Simulation summary

According to DFT (r2SCAN), Mn2Co3Si [Cmmm] has a density of 7.82 g/cm³, an energy relative to competing phases of 59 meV/atom, a cohesive energy (E_coh) of 4.53 eV atom⁻¹ and an electronic density of states at the Fermi level N(EF) of 0.41 per eV per atom.

At the DFT (r2SCAN) level, CaFeAl4 [Pmma] shows a density of 3.17 g/cm³, an energy relative to competing phases of 49 meV/atom, a cohesive energy (E_coh) of 3.78 eV atom⁻¹ and an electronic density of states at the Fermi level N(EF) of 0.30 per eV per atom.

At the DFT (r2SCAN) level, Mg3Al5 [P-3m1] (no spin) shows a density of 2.37 g/cm³, a cohesive energy (E_coh) of 2.85 eV atom⁻¹ and an electronic density of states at the Fermi level N(EF) of 0.367 per eV per atom.

According to DFT (r2SCAN), UFeAs2 [P4/nmm] has a density of 9.78 g/cm³, an energy relative to competing phases of -25 meV/atom, a cohesive energy (E_coh) of 4.66 eV atom⁻¹ and an electronic density of states at the Fermi level N(EF) of 0.23 per eV per atom.

According to DFT (r2SCAN), Rh2CdSi [P4/mmm] has a density of 9.98 g/cm³, an energy relative to competing phases of -31 meV/atom, a cohesive energy (E_coh) of 4.80 eV atom⁻¹ and an electronic density of states at the Fermi level N(EF) of 0.31 per eV per atom.

According to DFT (r2SCAN), rock-salt VC has a density of 5.87 g/cm³, an energy relative to competing phases of 72 meV/atom, a cohesive energy (E_coh) of 6.68 eV atom⁻¹ and an electronic density of states at the Fermi level N(EF) of 0.54 per eV per atom. Experiment gives it a density of 5.71 g/cm³ (cubic) and a cohesive energy of 6.875 eV per atom (NaCl type).

According to DFT (r2SCAN), TaGa [Cmmm] has a density of 12.73 g/cm³, a cohesive energy (E_coh) of 5.57 eV atom⁻¹ and an electronic density of states at the Fermi level N(EF) of 0.38 per eV per atom.

At the DFT (r2SCAN) level, ferroelectric LiNbO3 [R3c] shows a density of 4.64 g/cm³, an energy relative to competing phases of -27 meV/atom and a cohesive energy (E_coh) of 6.10 eV atom⁻¹. Experimentally, it has a density of 4.6 g/cm³.

According to DFT (r2SCAN), YNi4P3 [P4/mmm] has a density of 6.61 g/cm³, an energy relative to competing phases of 23 meV/atom, a cohesive energy (E_coh) of 4.97 eV atom⁻¹ and an electronic density of states at the Fermi level N(EF) of 0.56 per eV per atom.

According to DFT (r2SCAN), beta-Ga2O3 [C2/m] has a density of 5.93 g/cm³, an energy relative to competing phases of -335 meV/atom and a cohesive energy (E_coh) of 4.93 eV atom⁻¹. When it is measured, the density is 5.88 g/cm³ (β, X-ray density) and the cohesive energy is 4.9031 eV per atom (β, monoclinic, 0 K).

According to r²SCAN+rVV10, rock-salt LuTe [Fm-3m] has a density of 9.35 g/cm³, an energy relative to competing phases of 68 meV/atom, a cohesive energy (E_coh) of 4.81 eV atom⁻¹ and an electronic density of states at the Fermi level N(EF) of 0.53 per eV per atom.

According to DFT (r2SCAN), Y4TaN5 [I4] has a density of 7.36 g/cm³, an energy relative to competing phases of 63 meV/atom, a cohesive energy (E_coh) of 6.61 eV atom⁻¹ and an electronic density of states at the Fermi level N(EF) of 0.22 per eV per atom.

At the DFT (r2SCAN) level, ordered Hf0.75Ti0.25O2 [P-1] shows a density of 8.84 g/cm³, an energy relative to competing phases of 27 meV/atom and a cohesive energy (E_coh) of 7.53 eV atom⁻¹.

At the r²SCAN+rVV10 level, ordered Ta0.25Nb0.75Te2 [P-6m2] shows a density of 7.44 g/cm³, an energy relative to competing phases of 11 meV/atom, a cohesive energy (E_coh) of 4.57 eV atom⁻¹ and an electronic density of states at the Fermi level N(EF) of 0.44 per eV per atom.

According to DFT (r2SCAN), MnAl2Si [P42/mnm] has a density of 3.76 g/cm³, an energy relative to competing phases of 86 meV/atom and a cohesive energy (E_coh) of 3.93 eV atom⁻¹.

According to DFT (r2SCAN), MnCo2Ga8 [Cmmm] has a density of 6.81 g/cm³, an energy relative to competing phases of 38 meV/atom, a cohesive energy (E_coh) of 3.37 eV atom⁻¹ and an electronic density of states at the Fermi level N(EF) of 0.34 per eV per atom.